Simulation summary

the ruthenium (0001) surface with adsorbed Al(CH<sub>3</sub>) (periodic surface cell of 1.02 square nanometres) was studied in rev-vdW-DF2 (remark: at best metastable in rev-vdW-DF2; a forced packing, past saturation), where its work function (12.8 per nm²) equals 3.64 eV, its mean Bader charge per adsorbate (12.8 per nm²) equals 1.03 e, its work function (13.8 per nm²) equals 3.76 eV and its mean Bader charge per adsorbate (13.8 per nm²) equals 0.89 e.

atomic hydrogen adsorbed as a layer on Mo(321) (periodic surface cell of 1.11 square nanometres) was studied in rev-vdW-DF2, where its work function (8.1 per nm²) equals 5.14 eV, its mean Bader charge per adsorbate (8.1 per nm²) equals -0.44 e, its work function (10.8 per nm²) equals 5.10 eV, its mean Bader charge per adsorbate (10.8 per nm²) equals -0.44 e, its work function (13.5 per nm²) equals 4.94 eV and its mean Bader charge per adsorbate (13.5 per nm²) equals -0.43 e.

an adlayer of iPr-amd on Cu(111) (1.41 nm² cell, iPr-amd: N,N'-diisopropylacetamidinate) was studied in rev-vdW-DF2, where its work function (0.7 per nm²) equals 4.15 eV, its mean Bader charge per adsorbate (0.7 per nm²) equals -0.44 e, its work function (1.4 per nm²) equals 3.68 eV, its mean Bader charge per adsorbate (1.4 per nm²) equals -0.48 e, its work function (2.1 per nm²) equals 3.30 eV and its mean Bader charge per adsorbate (2.1 per nm²) equals -0.51 e.